* product complex of Sb(N(CH3)2)3 + HI → Sb(N(CH3)2)2I + HN(CH3)2 (gas-phase protolysis), multiplicity: singlet: ωB97X-D3(BJ) entropy with respect to the infinitely separated reactants (298 K, 1 bar) -133.8 J/(mol K), Hirshfeld group charge Q of the atoms originating from the first reactant 0.07 e